Calculated properties

CaNiSi2 (P63/mmc), (11-20) surface, 7.7 Å film by HISS → calculated band gap 0.00 eV
RuCr2V3 (P4/mmm), (110) surface plane, 8.2 Å film by HISS → calculated band gap 0.00 eV
Fe2CoB2 (P4/mbm), (101) surface, 3.8 Å film by BEEF-vdW → net moment 1.00 μB/atom
GaAg2S3 (Cc), (010) surface plane, 12.0 Å film by DFT (LDA) → work function 6.07 eV
AuV6 (R-3), (10-10) surface plane, 12.9 Å film by DFT-PBEsol → density of states within about 0.2 eV of the Fermi level 1.091 states/eV per atom
RbTl2Tb3S6 (C2/m) by DFT-PBEsol → volume 25.6 Å³/atom
InAl4PSb4 (I-4), (100) surface, 19.2 Å film by HSE12 → calculated band gap 1.33 eV
LiNbO3-type TiZnO3 (R3c) by HLE16 → calculated widest gap near the Fermi level 2.829 eV, calculated gap between filled and empty levels 2.829 eV; vs measured: TiZnO3 (R-3): band gap 3.06 eV
Pb6YSr (Fm-3m), Sn-on-Pb substitution, 1 in 24 by optB88-vdW (remark: doubtful) → density of states within about 0.4 eV of the Fermi level 0.433 states/eV per atom
Ag15Pd (P-6m2), neutral vacancy on the Ag sublattice (site 1 of 5), 32-atom cell by DFT (r2SCAN) → density of states within about 0.4 eV of the Fermi level 0.286 states/eV per atom
In3Te4 (R-3m), Ge substituting for In (site 1 of 2), 1 in 12 by HSE06+D3(BJ) → density of states within about 0.4 eV of the Fermi level 0.188 states/eV per atom
AlGaTi4N2 (P-6m2), (11-20) surface plane, 7.4 Å film by DFT (LDA) → calculated band gap 0.00 eV
ReK3C4N4O2 (P-1), neutral N-on-C antisite defect (site 1 of 2), 28-atom cell by vdW-DF2 → net spin moment of the cell 1 μB, largest spin moment on one atom 0.259 μB
NbAu (Cmme), (100) surface, 7.2 Å film by SevenNet-l3i5 (machine-learned potential) (remark: doubtful) → surface energy 1.08 J/m2
Cs3Au2I (P4/mmm) by DFT (r2SCAN) → lattice constant a 4.412 Å, lattice constant c 13.14 Å
BiIn2IrO8 (Cmmm), neutral vacancy on the O sublattice (next to 1 Bi, 1 In and 1 Ir), 24-atom cell by DFT (r2SCAN) (remark: not the ground state) → mean outward shift of the defect site's first shell of neighbours 0.010 Å, largest shift of a host atom 0.572 Å
NiRhY3 (P21/m), (010) surface plane, 5.9 Å film by hybrid DFT (HSE06) → work function 2.67 eV
AgPdF4 (C2/c) by AM05 → density of states within about 0.4 eV of the Fermi level 0.539 states/eV per atom
Lu4Se3S (Pm-3m) by DFT (r2SCAN) → bulk modulus 97 GPa
Zr2Cu2P3 (P-1), neutral P interstitial, 28-atom cell, from the pure elements by r²SCAN+SOC (remark: doubtful: it includes the strain energy of another functional's geometry) → defect formation energy 2.76 eV
Ag2SiTe3 (Cm) by DFT (r2SCAN) → lattice constant a 7.762 Å, lattice constant b 13.09 Å, lattice constant c 4.350 Å, density 5.683 g/cm³, mean distance to the nearest neighbour 2.610 Å, mean distance from Te to its 4 nearest neighbours 2.711 Å
L12 SnNi3, Cr-on-Sn substitution, 1 in 8 by DFT (r2SCAN) → substitution energy 0.99 eV
WMo4S5Se5 (Cm), sheet, 2 layers by EV93 (remark: doubtful) → electron affinity 3.83 eV
δ-Ni2Al3 (P-3m1) by DFT (r2SCAN) → density of states within about 0.4 eV of the Fermi level 0.267 states/eV per atom